crystal  case  method  remark  reaction energy from the separated reactants to the adsorbed products [eV]
bare Ru(0001) surface  reaction HfCl4 → HfCl3* + Cl* at a full inhibitor layer of butanethiol (bound by BuSH → C4H9S* + ½ H2; 5.7 per nm²), 1.57 nm² supercell  r2SCAN+rVV10  not checked against measurements; the inhibitors move aside, over an unknown barrier  0.80
bare Mo(110)  reaction GaMe3 → C3H8Ga* + H* (by C-H scission; GaMe3 = trimethylgallium) at a full inhibitor layer of (dimethylamino)trimethylsilane (bound by SiMe3(NMe2) → SiC5H14N* + ½ H2; 2.0 per nm²), 1.54 nm² cell  optB88-vdW//r2SCAN+rVV10  not checked against measurements; other bonds change too; the inhibitors move aside, over an unknown barrier  -1.71